Computed values

Compound & Symmetry & Functional & Result \\
\hline
tetragonal Pt$_{8}$In$_{2}$As & P4/mmm, #123 & r2SCAN meta-GGA & elastic constant (C11) 280 GPa; elastic constant (C12) 189 GPa; elastic constant (C13) 175 GPa; elastic constant (C33) 282 GPa; elastic constant (C44) 75.3 GPa; elastic constant (C66) 96.1 GPa \\
Li2Ba2ThSe5 & C2/m & r²SCAN+rVV10 & elastic constant (C44) 25.2 GPa; elastic constant (C55) 17.2 GPa; elastic constant (C66) 30.8 GPa; elastic constant (C15) 2.8 GPa; elastic constant (C25) -0.2 GPa; elastic constant (C35) 5.6 GPa \\
trigonal PdHfF$_{6}$ & P$\bar{3}$1c, #163 & r2SCAN meta-GGA & elastic constant (C11) 46.2 GPa; elastic constant (C12) 16.1 GPa; elastic constant (C13) 29.9 GPa; elastic constant (C33) 73.9 GPa; elastic constant (C44) 39.1 GPa; elastic constant (C15) -6.3 GPa \\
monoclinic Ba$_{2}$NbO(PO$_{4}$)$_{2}$F & P2$_{1}$, #4 & r2SCAN meta-GGA & elastic constant (C11) 99.7 GPa; elastic constant (C12) 23.3 GPa; elastic constant (C13) 31.2 GPa; elastic constant (C22) 71.3 GPa; elastic constant (C23) 26.5 GPa; elastic constant (C33) 100 GPa \\
monoclinic Ba$_{2}$Pt$_{2}$Ga & C2/c, #15 & r2SCAN meta-GGA & elastic constant (C11) 84.3 GPa; elastic constant (C12) 45.1 GPa; elastic constant (C13) 50.0 GPa; elastic constant (C22) 89.8 GPa; elastic constant (C23) 46.9 GPa; elastic constant (C33) 95.4 GPa \\
monoclinic NaFe$_{3}$(SO$_{4}$)$_{2}$(OH)$_{6}$ & C2, #5 & r²SCAN+U & elastic constant (C11) 79.7 GPa; elastic constant (C12) 33.0 GPa; elastic constant (C13) 33.2 GPa; elastic constant (C22) 146 GPa; elastic constant (C23) 42.6 GPa; elastic constant (C33) 134 GPa \\
hexagonal Sr$_{3}$PtIn$_{3}$Ge$_{2}$ & P$\bar{6}$2m, #189 & r2SCAN meta-GGA & elastic constant (C11) 93.9 GPa; elastic constant (C12) 28.4 GPa; elastic constant (C13) 41.1 GPa; elastic constant (C33) 104 GPa; elastic constant (C44) 49.2 GPa \\
Ca2AgZnF8 & P-1 & r2SCAN meta-GGA & elastic constant (C11) 93.1 GPa; elastic constant (C12) 46.8 GPa; elastic constant (C13) 62.5 GPa; elastic constant (C22) 144 GPa; elastic constant (C23) 41.6 GPa; elastic constant (C33) 98.5 GPa \\
orthorhombic Nb$_{2}$Ag & Fmmm, #69 & r2SCAN meta-GGA & elastic constant (C11) 198 GPa; elastic constant (C12) 125 GPa; elastic constant (C13) 125 GPa; elastic constant (C22) 224 GPa; elastic constant (C23) 88.6 GPa; elastic constant (C33) 237 GPa \\
monoclinic potassium tungstate (K$_{2}$WO$_{4}$) & C2/m, #12 & r2SCAN meta-GGA & elastic constant (C46) 1.0 GPa \\
monoclinic PdAu$_{2}$ & C2/m, #12 & r2SCAN meta-GGA & elastic constant (C11) 223 GPa; elastic constant (C12) 154 GPa; elastic constant (C13) 129 GPa; elastic constant (C22) 197 GPa; elastic constant (C23) 137 GPa; elastic constant (C33) 224 GPa \\
orthorhombic BaCu$_{2}$Ga$_{3}$ & Cmcm, #63 & r2SCAN meta-GGA & elastic constant (C11) 133 GPa; elastic constant (C12) 39.5 GPa; elastic constant (C13) 42.1 GPa; elastic constant (C22) 136 GPa; elastic constant (C23) 52.8 GPa; elastic constant (C33) 140 GPa \\
triclinic ordered FeTe$_{0.75}$Se$_{0.25}$ & P1, #1 & r²SCAN+rVV10 & elastic constant (C45) 0.1 GPa; elastic constant (C46) 0.3 GPa; elastic constant (C56) 0.1 GPa \\
rhombohedral SrCo(SO$_{4}$)$_{2}$ & R$\bar{3}$, #148 & r²SCAN+U & elastic constant (C15) 1.1 GPa \\
monoclinic BaLa$_{5}$S$_{6}$ & C2/m, #12 & r²SCAN+rVV10 & elastic constant (C44) 64.6 GPa; elastic constant (C55) 64.4 GPa; elastic constant (C66) 44.5 GPa; elastic constant (C15) -28.3 GPa; elastic constant (C25) 28.5 GPa; elastic constant (C35) 0.5 GPa \\
orthorhombic ZrVAl & Imma, #74 & r2SCAN meta-GGA & elastic constant (C44) 78.7 GPa; elastic constant (C55) 86.3 GPa; elastic constant (C66) 74.0 GPa \\
VO2(M2) & C2/m & r²SCAN+U & elastic constant (C11) 309 GPa; elastic constant (C12) 155 GPa; elastic constant (C13) 187 GPa; elastic constant (C22) 391 GPa; elastic constant (C23) 159 GPa; elastic constant (C33) 303 GPa \\
triclinic Li$_{5}$Fe$_{5}$Si$_{7}$O$_{24}$ & P1, #1 & r²SCAN+U & elastic constant (C44) 30.1 GPa; elastic constant (C55) 28.5 GPa; elastic constant (C66) 15.2 GPa; elastic constant (C14) 2.8 GPa; elastic constant (C15) -3.2 GPa; elastic constant (C16) 2.9 GPa \\
Mg2Rh2Si & P4/mbm & r2SCAN meta-GGA & elastic constant (C11) 225 GPa; elastic constant (C12) 163 GPa; elastic constant (C13) 64.3 GPa; elastic constant (C33) 174 GPa; elastic constant (C44) 46.0 GPa; elastic constant (C66) 99.5 GPa \\
monoclinic ordered Ba$_{1.5}$Sr$_{0.5}$Pt & C2/m, #12 & r²SCAN+rVV10 & elastic constant (C11) 21.1 GPa; elastic constant (C12) 13.8 GPa; elastic constant (C13) 14.3 GPa; elastic constant (C22) 37.4 GPa; elastic constant (C23) 11.1 GPa; elastic constant (C33) 25.6 GPa \\
triclinic Rh$_{3}$Ga$_{5}$ & P$\bar{1}$, #2 & r2SCAN meta-GGA & elastic constant (C11) 253 GPa; elastic constant (C12) 104 GPa; elastic constant (C13) 91.9 GPa; elastic constant (C22) 231 GPa; elastic constant (C23) 120 GPa; elastic constant (C33) 260 GPa \\
monoclinic C$_{12}$H$_{8}$Cl$_{2}$N$_{2}$ & P2$_{1}$/c, #14 & r²SCAN+rVV10 & elastic constant (C11) 28.7 GPa; elastic constant (C12) 5.9 GPa; elastic constant (C13) 6.2 GPa; elastic constant (C22) 17.0 GPa; elastic constant (C23) 8.4 GPa; elastic constant (C33) 21.2 GPa \\
triclinic RuMo$_{2}$Te$_{4}$ & P1, #1 & r²SCAN+rVV10 & elastic constant (C44) 13.1 GPa; elastic constant (C55) 15.1 GPa; elastic constant (C66) 16.3 GPa; elastic constant (C14) 1.5 GPa; elastic constant (C15) 0.1 GPa; elastic constant (C16) -0.3 GPa \\
rock salt yttrium phosphide & Fm$\bar{3}$m, #225 & r2SCAN meta-GGA & elastic constant (C11) 208 GPa; elastic constant (C12) 31.1 GPa; elastic constant (C44) 52.2 GPa \\